{"formula": "Ba2Ag2CuZnF14", "sg": "C2/c", "xc": "r2SCAN+U", "energy above the convex hull [meV per atom]": 43, "density ρ [g/cc]": 5.36}
{"formula": "intermetallic Ba₂Au₃ZnGa₄", "sg": "P4̄m2", "xc": "DFT (r2SCAN)", "absolute value of eQV_zz/h at the zinc nucleus [MHz]": 3.11, "highest ν_NQR(Zn) [MHz]": 0.932}
{"formula": "yttrium indium carbide Y₃InC", "sg": "Pm3̄m", "xc": "DFT (r2SCAN)", "real part of the dielectric constant at a wavelength of 633 nm": 9.7, "ε_2 at 633 nm": 16}
{"formula": "intermetallic Y₂Ir₃PtAl₄", "sg": "P4̄m2", "xc": "DFT (r2SCAN)", "interband ε_2 at 3 eV": 13, "interband ε_2 at 5 eV": 6.5}